Crystal, Symmetry, Case, Method, Computed band gap E_g [eV]
CdZrN2, I4_1/amd, -, HSE06, 1.5
CClN, Pmmn, 1.5 GPa, HSE06+D3, 7.0
InGa3Al4As8, C2, at 3 GPa, HSE06, 1.8
C13H16Ru, P2_12_12_1, 4 GPa, HISS, 4.5